{"compound": "clean Mo(110) surface", "system": "surface Mo atom (bonded to 10 Mo, and to O and S of the adsorbate; 0.2 Å above the adsorbate-free surface's top heavy atom) beside reacted SOCl2 (split into S (on Mo), O (on Mo) and 2 × Cl (on Mo)), coverage 0.89 per nm²", "method": "PBEsol ΔSCF on r²SCAN+rVV10 geometries", "remark": "other products may be lower", "binding energy Eb of the molybdenum 3d5/2 level with respect to the Fermi energy after calibration to one experimental line [eV]": 228.07, "Mo 3d5/2 CLS relative to the substrate component [eV]": 0.18}